{"formula": "Rh2Si", "sg": "Pnma, No. 62", "case": "Si excess of 0.2 at.%", "xc": "PBEsol + dilute-defect thermodynamics", "remark": "the same calculation in r2SCAN missed its lab check on diffusion in compounds; a lower path may exist", "effective activation energy for diffusion along a via the Rh antisite-vacancy pair at 300 °C (formation + migration) [eV]": 10.24, "total effective activation energy along a for diffusion by vacancy pairs (divacancies) at 300 °C, formation plus migration [eV]": 5.29}